Simulation summary

Ca₂Pt₄Al₃Si (calcium platinum aluminum silicide) (P-4m2), neutral antisite Ca on the Pt sublattice (Ca_Pt) (site 1 of 3), 30 atoms per supercell, pure elements as reference
functional: r2SCAN+SOC
remark: doubtful: it includes the strain energy of another functional's geometry
formation energy: 3.09 eV

Sc6S5 (C2/m), neutral Sc vacancy (site 2 of 2), 33-atom cell, S-rich
functional: DFT (LDA)
remark: doubtful: it includes the strain energy of another functional's geometry
formation energy: -1.57 eV

NiNbO4 (I41md), neutral Nb vacancy, 36-atom cell, from the pure elements
functional: SOGGA11
remark: doubtful: it includes the strain energy of another functional's geometry
formation energy: 13.27 eV

Ti₄GaAlN₂ (titanium gallium aluminum nitride) (P-6m2), neutral vacancy on the Al sublattice (V_Al), 32 atoms per supercell, pure elements as reference
functional: DFT (r2SCAN)
formation energy: 3.28 eV

Mg₂Ba₂Sb₂O (P6₃/mmc), neutral vacancy on the Mg sublattice (V_Mg), 42 atoms per supercell, pure elements as reference
functional: DFT (r2SCAN)
formation energy: 3.16 eV

Ga₂In₄PAs₅ (Pm), neutral antisite As on the Ga sublattice (As_Ga) (site 1 of 2), 24 atoms per supercell, pure elements as reference
functional: r2SCAN+D3(BJ)
formation energy: 2.19 eV

intermetallic URuAl (P-62m), neutral vacancy on the Ru sublattice (V_Ru) (next to 6 Al and 3 U), 27 atoms per supercell, pure elements as reference
functional: DFT (LDA)
remark: doubtful: it includes the strain energy of another functional's geometry
formation energy: 2.39 eV

InGa2AlAs4 (Pmm2), neutral Ga vacancy (site 1 of 2), 32-atom cell, from the pure elements
functional: r2SCAN+D4
formation energy: 3.83 eV

intermetallic Au₂Ag₅Al (Pbam), neutral vacancy on the Au sublattice (V_Au), 32 atoms per supercell, pure elements as reference
functional: PET-MAD-S 1.6 (machine-learned potential)
formation energy: 1.26 eV

InGaAl₃Sb₅ (indium gallium aluminum antimonide) (Imm2), neutral Sb self-interstitial (Sbᵢ), 50 atoms per supercell, pure elements as reference
functional: TM
remark: doubtful: it includes the strain energy of another functional's geometry
formation energy: 2.63 eV

intermetallic Sr₂Cu₄Ga₃Sn (P-4m2), neutral vacancy on the Cu sublattice (V_Cu) (site 3 of 3), 30 atoms per supercell, pure elements as reference
functional: PET-OMAD-S (machine-learned potential)
formation energy: 0.46 eV

HgZn2SSe2 (I-4m2), neutral S interstitial, 30-atom cell, from the pure elements
functional: WC
remark: doubtful: it includes the strain energy of another functional's geometry
formation energy: 1.09 eV

Hf₂Te₃ (hafnium telluride) (R-3), neutral vacancy on the Hf sublattice (V_Hf) (8-fold site), 30-atom supercell, Te-rich conditions
functional: DFT (LDA)
remark: doubtful: it includes the strain energy of another functional's geometry
formation energy: -1.45 eV

Mg2PdGa8 (P4/mmm), neutral Ga interstitial, 33-atom cell, from the pure elements
functional: DFT (r2SCAN)
formation energy: 1.17 eV

intermetallic W₂RhAl₅ (P4/mmm), neutral vacancy on the Al sublattice (V_Al) (next to 6 Al, 2 Rh and 4 W), 32 atoms per supercell, pure elements as reference
functional: PET-OMAD-S (machine-learned potential)
formation energy: 2.24 eV

Pb2Sn8Se5Te5 (P1), neutral Pb vacancy (next to 5 Se and 1 Te), 40-atom cell, from the pure elements
functional: hybrid DFT (HSE06)
remark: doubtful: it includes the strain energy of another functional's geometry
formation energy: 1.23 eV

intermetallic Ca₄ZnSn₂ (R-3m), neutral antisite Sn on the Zn sublattice (Sn_Zn), 28 atoms per supercell, pure elements as reference
functional: DFT (r2SCAN)
formation energy: 0.30 eV

Hf₃Se₄Te₂ (P3m1), neutral vacancy on the Te sublattice (V_Te) (site 2 of 2), 36 atoms per supercell, pure elements as reference
functional: HSE06+D3(BJ)
remark: doubtful: it includes the strain energy of another functional's geometry
formation energy: 3.86 eV

intermetallic Au₄AgCu₂Sn₅ (P3m1), neutral vacancy on the Au sublattice (V_Au) (site 4 of 4), 36 atoms per supercell, pure elements as reference
functional: rev-vdW-DF2
remark: doubtful: it includes the strain energy of another functional's geometry
formation energy: 0.29 eV

CoPt5 (Amm2), neutral Pt vacancy (site 1 of 5), 36-atom cell, Co-rich
functional: DFT-PBEsol
formation energy: 1.15 eV

AlIn₃AsSb₃ (P3m1), neutral antisite In on the Sb sublattice (In_Sb) (site 3 of 3), 32 atoms per supercell, pure elements as reference
functional: TM
remark: doubtful: it includes the strain energy of another functional's geometry
formation energy: 1.47 eV

HfWZn4 (F-43m), neutral Zn vacancy, 24-atom cell, from the pure elements
functional: PET-OMat-S (machine-learned potential)
formation energy: 1.64 eV

Ta₅NbC₆ (tantalum niobium carbide) (P-3m1), neutral antisite Ta on the Nb sublattice (Ta_Nb), 48 atoms per supercell, pure elements as reference
functional: hybrid DFT (HSE06)
remark: doubtful: it includes the strain energy of another functional's geometry
formation energy: -0.10 eV

Rb₂OsF₆ (rubidium osmium fluoride) (P-3m1), neutral F self-interstitial (Fᵢ), 27 atoms per supercell, pure elements as reference
functional: r2SCAN+rVV10
remark: doubtful: it includes the strain energy of another functional's geometry
formation energy: -2.07 eV

TlAlI₄ (thallium aluminum iodide) (P2₁/c), neutral Cu interstitial (Cuᵢ), 24 atoms per supercell, pure elements as reference
functional: DFT (LDA)
remark: doubtful: it includes the strain energy of another functional's geometry
formation energy: 1.93 eV

CuAsSe2 (Pnma), neutral Se interstitial, 32-atom cell, from the pure elements
functional: HSE06+D3(BJ)
remark: doubtful: it includes the strain energy of another functional's geometry
formation energy: 0.85 eV

InGa3Al4As8 (Pm), neutral As vacancy (site 6 of 8), 64-atom cell, from the pure elements
functional: hybrid DFT (HSE06)
remark: doubtful: it includes the strain energy of another functional's geometry
formation energy: 4.65 eV

Mn2Fe3Ni5 (P2/m), neutral Fe vacancy (next to 3 Fe, 1 Mn and 8 Ni), 30-atom cell, from the pure elements
functional: DFT-PBEsol
remark: doubtful
formation energy: 1.01 eV

Hf₇ZrN₈ (hafnium zirconium nitride) (P-1), neutral vacancy on the N sublattice (V_N) (site 1 of 4), 32 atoms per supercell, pure elements as reference
functional: DFT (r2SCAN)
formation energy: 3.29 eV

intermetallic Mg₅Y (R32), neutral vacancy on the Y sublattice (V_Y), 24-atom supercell, Mg-rich conditions
functional: optB88-vdW
remark: doubtful: it includes the strain energy of another functional's geometry
formation energy: 0.72 eV

HgZn₇S₈ (mercury zinc sulfide) (Cm), neutral vacancy on the S sublattice (V_S) (site 1 of 8), 32 atoms per supercell, pure elements as reference
functional: DFT-PBEsol
formation energy: 3.82 eV

intermetallic ZrRuPdGa (I-4m2), neutral antisite Ru on the Zr sublattice (Ru_Zr), 32 atoms per supercell, pure elements as reference
functional: PET-OMat-S (machine-learned potential)
formation energy: 2.29 eV